Computed values

| Compound | Symmetry | Method | Density of electronic states g(E) within roughly 0.2 eV on either side of the Fermi level [states/eV per atom] |
|---|---|---|---|
| Sc2Te | I4/mmm | HISS | 0.740 |